- PtNi2CoHf2Si4 (Cm): DFT-PBEsol average distance d_avg from Ni to the 4 nearest atoms 2.269 Å, average distance d_avg from Pt to the 4 nearest atoms 2.344 Å
- Pd3PtNi2Si3 (Amm2): DFT-PBEsol average distance d_avg from Ni to the 4 nearest atoms 2.551 Å
- Pt2PdNi3Si3 (Amm2): DFT-PBE average distance d_avg from Ni to the 4 nearest atoms 2.562 Å